compound	system	theory	electronic DOS in a window of about ±0.4 eV centered on the Fermi energy [states/eV per atom]
Ta2CS2	neutral C vacancy in a sheet, 35-atom cell	DFT-PBEsol	0.325